Simulation summary

Task: estimate the r2SCAN+rVV10 result for Y6PTe3S2 in C2/m, no. 12.
Answer: single-crystal elastic constant C44 63.7 GPa, single-crystal elastic constant C55 63.3 GPa, single-crystal elastic constant C66 50.4 GPa, single-crystal elastic constant C15 -24.1 GPa, single-crystal elastic constant C25 24.0 GPa and single-crystal elastic constant C35 0.2 GPa